First-principles data

Calculations on strontium calcium manganese oxide (SrCaMn2O6) in I-42m, No. 121 with r2SCAN+U yield a density ρ of 5.20 g/cm^3.

With DFT-r2SCAN, we obtain for Y2Ni3GaSn4 intermetallic in P-4m2, No. 115 an imaginary part of the interband dielectric function at 3 eV of 15 and an imaginary part of the interband dielectric function at 5 eV of 9.8.

Calculations on Cs3GdP2S8 in P21 with r2SCAN+rVV10 yield a magnetisation μ0M of 0.21 T.

Calculations on potassium hafnium selenide (K2HfSe3) in Cmcm, No. 63 with r2SCAN+rVV10 yield an electron effective mass m* of 0.59 m0.

With r2SCAN+rVV10, we obtain for rubidium yttrium magnesium bromide (RbYMgBr6) in P-31c, No. 163 a mh* (ab plane) of 4.2 m0 and an effective mass of holes in the c direction of 7.7 m0.

Calculations on BiPtScO6 in P42nm with DFT-r2SCAN yield a shear modulus of elasticity of 77.1 GPa, a tensile modulus of 203 GPa, a Poisson's ratio σ of 0.32, a density ρ of 8.21 g/cm^3, a bulk modulus B of 185 GPa and a universal anisotropy of 3.0.

Calculations on calcium palladium gold arsenide (Ca2Pd4AuAs3) in P-4m2, No. 115 with DFT-r2SCAN yield a Drude plasma energy ħΩ_p of 4.34 eV, an rms Fermi velocity ⟨v_F²⟩^(1/2) of 4.91 ×10⁵ m/s, a resistivity–mean free path product (ρλ) of 13.4 ×10⁻¹⁶ Ω m², a lowest Drude plasma frequency of 3.83 eV, a Drude plasma energy (maximum over directions) of 4.57 eV and a ρλ along the most favorable axis of 12.4 ×10⁻¹⁶ Ω m².

With DFT-r2SCAN, we obtain for calcium gold nitride (Ca6AuN3) in P21/m, No. 11 an average QTAIM charge of Ca of 1.32 e, an average QTAIM charge of Au of -1.74 e and an average QTAIM charge of N of -2.05 e.

With DFT-r2SCAN, we obtain for Ca3GaAlSn2 intermetallic in Imm2, No. 44 a reflectance at 450 nm of 48 %, a reflectance at 550 nm of 47 %, a reflectance at 633 nm of 46 % and a reflectance at 650 nm of 45 %.

Calculations on NpOSe in P4/nmm with DFT-r2SCAN yield a spin polarization of the current of 97 %.

With DFT-r2SCAN, we obtain for calcium ruthenium germanide (Ca2RuGe2) in C2/m, No. 12 an EFG tensor eigenvalue Vzz for Ru of -3.17 ×10²¹ V/m², a Ru quadrupolar asymmetry parameter ηQ of 0.40, a modulus of the ruthenium nuclear quadrupole coupling e²Qq/h of 35.3 MHz and a highest Ru NQR frequency of 10.3 MHz.

Calculations on AgAuGa4 intermetallic in P4/mmm, No. 123 with DFT-r2SCAN yield an occupation n_4d per Ag atom of 9.6, a mean energy of the filled silver 4d states measured from the Fermi level of -5.89 eV, an occupation n_5d per Au atom of 9.5, a mean energy of the filled gold 5d states measured from the Fermi level of -5.76 eV, an occupation n_4s per Ga atom of 1.3 and a mean energy of the filled gallium 4s states measured from the Fermi level of -6.15 eV.

With r2SCAN+rVV10, we obtain for sodium lanthanum yttrium telluride (Na3LaY2Te6) in C2/m, No. 12 a K/G of 1.61, a longitudinal sound velocity of 3.48 km s⁻¹, a transverse wave speed cT of 2.03 km s⁻¹, an average sound speed v_avg of 2.25 km s⁻¹, a θD of 211 K and a minimal lattice thermal conductivity (k_min) of 0.41 W/m-K.

Calculations on C6H4HgN4S2 in C2/c, No. 15 with r2SCAN+rVV10 yield a computed bandgap energy of 2.52 eV.

Calculations on HfRhAl intermetallic in P-62m, No. 189 with DFT-r2SCAN yield a formation enthalpy of -0.90 eV atom⁻¹.

With DFT-r2SCAN, we obtain for SrB2Se4 in Cc, No. 9 an electron effective mass along an axis tilted 11 degrees from [10−1] of 0.77 m0, an electron effective mass along an axis tilted 16 degrees from [101] of 1.7 m0 and an effective mass of electrons along the crystallographic b axis of 1.9 m0.